First-principles data

According to r²SCAN+rVV10, Y$_{4}$In$_{2}$O in P2$_{1}$/m, No. 11 (remark: the magnetic order is undecided) has a magnetic moment per atom of 0.04 Bohr magnetons per atom.
When ScCo2Ga (Fm-3m) is measured, the saturation moment per atom is 0.125 μB (at 4.2 or 5 K). At the r2SCAN level, L21 ScCo$_{2}$Ga shows a magnetic moment per atom of 0.00 Bohr magnetons per atom.
At the r2SCAN level, MnPd$_{3}$Cu$_{4}$ in Immm, No. 71 shows a magnetic moment per atom of 0.00 Bohr magnetons per atom.
At the r2SCAN level, Zn$_{7}$FeTa$_{16}$N$_{32}$ in P1, No. 1 (remark: the magnetic order is undecided) shows a magnetic moment per atom of 0.08 Bohr magnetons per atom.
According to r2SCAN, NbW4 in I4/m has a magnetic moment per atom of 0.00 Bohr magnetons per atom.
According to r2SCAN, Pm$_{2}$Ni in C2/m, No. 12 (remark: 4f moments left out; the magnetic order is undecided) has a magnetic moment per atom of 0.16 Bohr magnetons per atom.
At the r2SCAN level, Li$_{6}$Nb$_{2}$O$_{7}$ in P$\bar{1}$, No. 2 shows a magnetic moment per atom of 0.00 Bohr magnetons per atom.
According to r²SCAN+rVV10, ordered Mg$_{0.5}$Hg$_{0.5}$ in Pm$\bar{3}$m, No. 221 has a magnetic moment per atom of 0.00 Bohr magnetons per atom.
According to r2SCAN, Sc$_{3}$CS$_{2}$ in Immm, No. 71 has a magnetic moment per atom of 0.00 Bohr magnetons per atom.
At the r2SCAN level, Gd$_{3}$SbO$_{3}$ in C2/m, No. 12 shows a magnetic moment per atom of 0.00 Bohr magnetons per atom.
At the HSEsol level, Sr8Pa3IrF44 in P1 shows a magnetic moment per atom of 0.00 Bohr magnetons per atom.
According to r2SCAN, Y$_{3}$Ni$_{2}$Cu$_{9}$ in Immm, No. 71 has a magnetic moment per atom of 0.00 Bohr magnetons per atom.
According to r²SCAN+U, magnesium orthovanadate in Cmce, No. 64 has a magnetic moment per atom of 0.00 Bohr magnetons per atom.
According to r2SCAN, CaGaH$_{5}$ in P2$_{1}$, No. 4 has a magnetic moment per atom of 0.00 Bohr magnetons per atom.
At the r2SCAN level, Zr$_{10}$AlSb$_{6}$ in P$\bar{3}$1m, No. 162 shows a magnetic moment per atom of 0.00 Bohr magnetons per atom.
According to PBEsol, Hf$_{3}$Tc$_{2}$Pd in P4/mmm, No. 123 has a magnetic moment per atom of 0.00 Bohr magnetons per atom.
At the r²SCAN+rVV10 level, La2MoO6 in I-42m shows a magnetic moment per atom of 0.00 Bohr magnetons per atom.
According to r2SCAN, Ti$_{5}$TaC$_{3}$ in P$\bar{3}$m1, No. 164 (remark: the magnetic order is undecided) has a magnetic moment per atom of 0.04 Bohr magnetons per atom.
According to r2SCAN, MgRhO$_{3}$ in P2$_{1}$/m, No. 11 (remark: the magnetic order is undecided) has a magnetic moment per atom of 0.20 Bohr magnetons per atom.
At the r2SCAN level, CaZn2AlSi in Imm2 shows a magnetic moment per atom of 0.00 Bohr magnetons per atom.
At the HSE06 level, CoTeO$_{4}$ in P2$_{1}$/c, No. 14 shows a magnetic moment per atom of 0.00 Bohr magnetons per atom.
At the r2SCAN level, TeSO$_{5}$ in P$\bar{1}$, No. 2 shows a magnetic moment per atom of 0.00 Bohr magnetons per atom.
According to r2SCAN, Ag$_{2}$MgSiSe$_{2}$S$_{2}$ in C2, No. 5 has a magnetic moment per atom of 0.00 Bohr magnetons per atom.
According to HSE06, In$_{2}$VO$_{5}$ in Pnma, No. 62 (remark: the magnetic order is undecided) has a magnetic moment per atom of 0.12 Bohr magnetons per atom.